Computed values

Compound; System; Functional; Remark; Result
geminal-silanol-terminated α-quartz SiO₂(0001) (9.7 OH nm⁻²); etch step (*O)2SiF2 + H2O(g) + H2O(g) → (*O)SiF2(OH) + *OH + H2O(g) (H2O breaking the Si-O back bond, with a second H2O as the proton's relay), 1.44 nm² cell; r2SCAN+rVV10; charges from the smooth valence density; atoms-in-molecules charge on the reacting silicon atom in the transition structure 3.27 e
amorphous Si₃N₄ with 4.3×10¹⁴ cm⁻² NH₂ and 4.3×10¹⁴ cm⁻² NH; "reaction [CHO2]* + HfCl4 → Cl* + [CHO2]HfCl3 at a full inhibitor layer of HCOOH (bound by HCOOH + NH2* → CHO2* + NH3; 4.3 per nm²), less one molecule per cell,, 1.16 nm² cell"; r2SCAN+rVV10; "an unconfirmed saddle; one patch of a glass that a learned potential made; the slab has a lower form"; "Bader atomic charge of the Si atom taking part in the reaction, at the transition state 3.08 e; Bader atomic charge of the O atom taking part in the reaction, at the transition state -1.27 e; Bader atomic charge of the Hf atom taking part in the reaction, at the transition state 2.53 e; Bader atomic charge of the Cl atom taking part in the reaction, at the transition state -0.68 e"